Q: What does r2SCAN+rVV10 give for SrRhSb$_{2}$ in Cmcm?
A: The mean Bader basin volume V$_{Bader}$ of Sr is 20.0 Å³, the mean Bader basin volume V$_{Bader}$ of Rh is 22.3 Å³ and the mean Bader basin volume V$_{Bader}$ of Sb is 30.1 Å³.

Q: What does r2SCAN meta-GGA give for Zr$_{4}$MnNi in I422?
A: The volume is 19 Å³ per atom.